Computed values

With DFT-LDA, we obtain for UFeGa5 (I4/mmm) a maximum spin magnetic moment on a single atom of 1.155 Bohr magnetons.
With GGA-PBEsol, we obtain for ordered Sr<sub>0.5</sub>Ca<sub>0.5</sub>As<sub>2</sub> (C2/m, No. 12) a bulk elastic modulus of 51 GPa.